Simulation summary

r2SCAN with independent particles and G0W0's gap, at 150 nm predicts that layered α-AlLiO₂ (gap: G0W0, wavelength: 150, thickness: 500) has a refractive index at 150 nm, if that lies below the direct gap of 1.80 and a birefringence at 150 nm, if that lies below the direct gap of 0.026.